Calculated properties

Calculations on NaNiAsO4 (space group R-3, no. 148) with DFT-r2SCAN yield a total magnetic moment per atom of 0.00 μ_B/atom.
With DFT-r2SCAN, we obtain for GeSi2O6 (space group C2, no. 5) a total magnetic moment per atom of 0.00 μ_B/atom.
With r2SCAN+rVV10, we obtain for Pb15TiO17 (space group Pmm2) a total magnetic moment per atom of 0.00 μ_B/atom.
Calculations on CaRh6Si3As (space group P-6m2) with DFT-r2SCAN yield a total magnetic moment per atom of 0.00 μ_B/atom.
Calculations on monoclinic Ga2O3 with PBE0 yield a total magnetic moment per atom of 0.00 μ_B/atom.
Calculations on Zn2SiO4 phase IV with r2SCANh yield a total magnetic moment per atom of 0.00 μ_B/atom.
Calculations on ordered In1.9375Ga0.0625O3 (space group R3, no. 146) with r2SCANh yield a total magnetic moment per atom of 0.00 μ_B/atom.
Calculations on CsNbN2 (space group I-42d, no. 122) with r2SCAN+rVV10 yield a total magnetic moment per atom of 0.00 μ_B/atom.
With DFT-r2SCAN, we obtain for Y3GaO6 (space group Cmc2_1, no. 36) a total magnetic moment per atom of 0.00 μ_B/atom.
With DFT-r2SCAN, we obtain for Ta4Fe2N (space group Fd-3m, no. 227) a total magnetic moment per atom of 0.65 μ_B/atom.
With DFT-r2SCAN, we obtain for AsTeS2 (space group P1, no. 1) a total magnetic moment per atom of 0.00 μ_B/atom.
Calculations on HfPd4In3 (space group I4/mmm) with DFT-r2SCAN yield a total magnetic moment per atom of 0.00 μ_B/atom.
Calculations on Ba3Bi2O8 (space group R-3m, no. 166) with DFT-r2SCAN yield a total magnetic moment per atom of 0.00 μ_B/atom.
Calculations on K2NiF4-type Sr2MoO4 with r2SCAN+rVV10 yield a total magnetic moment per atom of 0.00 μ_B/atom.
With DFT-r2SCAN, we obtain for ordered PbHf0.5Zr0.5O3 (space group Cm, no. 8) a total magnetic moment per atom of 0.00 μ_B/atom.
With r2SCANh, we obtain for BiMg24Al15N32 (space group P1, no. 1) a total magnetic moment per atom of 0.00 μ_B/atom.